With r²SCAN, we obtain for LaSi<sub>2</sub> (space group P6/mmm) an electronic density of states at the Fermi level N(E<sub>F</sub>) of 0.723 per eV per atom.
With r²SCAN+rVV10, we obtain for Bi<sub>17</sub>Te<sub>2</sub> (space group R-3m) an electronic density of states at the Fermi level N(E<sub>F</sub>) of 0.24 per eV per atom.
Calculations on Cu21OTe16 (space group Pm) with r²SCAN yield an electronic density of states at the Fermi level N(E<sub>F</sub>) of 0.41 per eV per atom.
Calculations on Rh<sub>2</sub>Te (space group I4/mmm) with r²SCAN yield an electronic density of states at the Fermi level N(E<sub>F</sub>) of 0.45 per eV per atom.